{"formula": "Au6AlSe2", "sg": "C2, #5", "xc": "r2SCAN", "formation energy [eV/atom]": -0.1}
{"formula": "YCoAl", "sg": "Pnma, #62", "xc": "r2SCAN", "shear modulus [GPa]": 46, "Young's modulus [GPa]": 115}